Compound & Symmetry & Case & Method & Result \\
\hline
SrZr(PO4)2 & P-1 & F on O's site, site 2i at 0.31 0.9 0.58, in the growth that favours it most & r2SCAN with HSE06 band edges & defect formation energy at mid-gap 0.83 eV \\
Ra$_{2}$SrSe$_{3}$ & P$\bar{3}$m1 & vacant Ra site (Va$_\text{Ra}$) & r2SCAN+rVV10 with HSE06 band edges & number of unpaired electrons in the +2 charge state 0.00; number of unpaired electrons in the -1 charge state 1; number of unpaired electrons in the -2 charge state 0.00 \\
half-Heusler DyNiBi & - & O at the Bi position (O$_\text{Bi}$), in the growth that favours it most & r2SCAN with HSE06 band edges & formation energy E$_{f}$ of the defect with charge +1 for a Fermi level at the top of the valence band 5.00 eV; formation energy E$_{f}$ of the defect with charge 0 for a Fermi level at the top of the valence band 4.84 eV; formation energy E$_{f}$ of the defect with charge -1 for a Fermi level at the top of the valence band 4.94 eV; formation energy E$_{f}$ of the defect with charge -2 for a Fermi level at the top of the valence band 5.29 eV; formation energy E$_{f}$ of the defect with charge -3 for a Fermi level at the top of the valence band 5.57 eV \\
beta-Al$_{2}$TiO$_{5}$(100) surface & Cmcm & Al$_{2}$TiO$_{5}$ termination above Al$_{2}$TiO$_{5}$ & DFT (r2SCAN) & computed E$_{g}$,surf 3.02 eV \\
Rb$_{2}$TbScTe$_{4}$ & P2/m & Ce at the Tb position (Ce$_\text{Tb}$) & r2SCAN+rVV10 with HSE06 band edges & emission linewidth at 300 K for electron capture by the +1 charge state 0.32 eV \\
RuSi$_{4}$P$_{4}$(101) surface & P1 & a half layer of P termination above Si, from the bulk band edges & hybrid DFT (HSE06) & E$_{vac}$ − E$_{CBM}$ 3.07 eV \\
IrV3O9 & C2/c & - & DFT (r2SCAN) & enthalpy of formation -2.16 eV atom⁻¹ \\
Mg$_{0.893}$Cd$_{0.107}$SiAs$_{2}$ & I$\bar{4}$2d & random solid solution & DFT (r2SCAN) & mean nearest-neighbor Cd–As bond distance 2.65 Å; mean nearest-neighbor Mg–As bond distance 2.62 Å \\